PET-OMAD-S (machine-learned potential) gives BiInMg2 (Pmmn) an enthalpy of formation of -0.12 eV atom⁻¹.
DFT (r2SCAN) predicts that Cu2PbO2 (I41/amd) has an enthalpy of formation of -0.73 eV atom⁻¹.
DFT (PBEsol) gives Y2TaNbO8 (P2) an enthalpy of formation of -3.34 eV atom⁻¹.
r²SCAN-L gives Mg3HfTi2Pd6 (Cmmm) an enthalpy of formation of -0.60 eV atom⁻¹.
DFT (r2SCAN) gives Mn3V6TiZr2 (Immm) an enthalpy of formation of 0.06 eV atom⁻¹.
DFT (PBEsol) gives Pd3PtMg2 (Cmmm) an enthalpy of formation of -0.57 eV atom⁻¹.
DFT (PBEsol) predicts that CaSiO3-walstromite has an enthalpy of formation of -3.11 eV atom⁻¹. Experiment gives it a formation enthalpy of -378.6 kcal/mol (β (wollastonite), 298 K).
WC gives GaHg2LiTe4 (I-42m) (remark: doubtful: it includes the strain energy of another functional's geometry) an enthalpy of formation of -0.34 eV atom⁻¹.
MACE-MPA-0 (machine-learned potential) gives V2Ti3ZrC6 (C2/m) an enthalpy of formation of -0.69 eV atom⁻¹.
PET-OMat-S (machine-learned potential) gives CrCoP2 (P21/m) an enthalpy of formation of -0.57 eV atom⁻¹.
DFT-LDA predicts that Cu2LiCsBr4 (I222) (remark: doubtful: it includes the strain energy of another functional's geometry) has an enthalpy of formation of -1.11 eV atom⁻¹.
r²SCAN+D3(BJ) gives ZnRuSc4 (P4/mmm) an enthalpy of formation of -0.38 eV atom⁻¹.
DFT (PBEsol) gives MgCd4S2Te3 (R3m) an enthalpy of formation of -0.54 eV atom⁻¹.
optB88-vdW gives TiNb2Ge6 (C222) (remark: doubtful: it includes the strain energy of another functional's geometry) an enthalpy of formation of -0.25 eV atom⁻¹.
DFT (r2SCAN) predicts that AgAlSiTe3Se (P1) has an enthalpy of formation of -0.37 eV atom⁻¹.
DFT (PBEsol) predicts that NaAgGaBO4 (I-4) has an enthalpy of formation of -1.74 eV atom⁻¹.
rVV10 gives Sn2TaHf2Se10 (C2/m) an enthalpy of formation of -0.76 eV atom⁻¹.
hybrid DFT (HSE06) gives HfCu2BaSe4 (I222) an enthalpy of formation of -1.19 eV atom⁻¹.
vdW-DF3-opt1 predicts that CaGe3 (I4/mmm) (remark: doubtful: it includes the strain energy of another functional's geometry) has an enthalpy of formation of -0.34 eV atom⁻¹.
rev-vdW-DF2 gives TaZr2TiSe8 (C2/m) an enthalpy of formation of -1.15 eV atom⁻¹.
OFR2 predicts that Ta2CoRu3 (R-3m) (remark: doubtful: it includes the strain energy of another functional's geometry) has an enthalpy of formation of -0.09 eV atom⁻¹.
OFR2 gives Ni4Pd2InSn (Amm2) (remark: doubtful: it includes the strain energy of another functional's geometry) an enthalpy of formation of -0.21 eV atom⁻¹.
hybrid DFT (HSE06) predicts that TiVO4 (I41md) (remark: doubtful: it includes the strain energy of another functional's geometry) has an enthalpy of formation of -2.85 eV atom⁻¹.
r²SCAN+rVV10 predicts that AlRu2P (Cmcm) has an enthalpy of formation of -0.66 eV atom⁻¹.
hybrid DFT (HSE06) predicts that Y5LaAs6 (C2/m) (remark: doubtful: it includes the strain energy of another functional's geometry) has an enthalpy of formation of -1.81 eV atom⁻¹.
PET-OMat-S (machine-learned potential) gives Mn7P4 (P-6m2) an enthalpy of formation of -0.57 eV atom⁻¹.
DFT-LDA gives LaVO4 (P21/c) (remark: doubtful: it includes the strain energy of another functional's geometry) an enthalpy of formation of -3.27 eV atom⁻¹.
DFT (r2SCAN) predicts that Sr2GeO4 (Fddd) has an enthalpy of formation of -2.76 eV atom⁻¹.
SevenNet-0 (machine-learned potential) predicts that ScZrS3 (P-6c2) has an enthalpy of formation of -1.68 eV atom⁻¹.
mBEEF predicts that Ag3Pt2 (I4/mmm) (remark: doubtful: it includes the strain energy of another functional's geometry) has an enthalpy of formation of 0.05 eV atom⁻¹.
rVV10 gives AlIn3P4 (R-3m) (remark: doubtful: it includes the strain energy of another functional's geometry) an enthalpy of formation of -0.02 eV atom⁻¹.
BEEF-vdW gives Ni2La2GeSi (P-6m2) (remark: doubtful: it includes the strain energy of another functional's geometry) an enthalpy of formation of -0.71 eV atom⁻¹.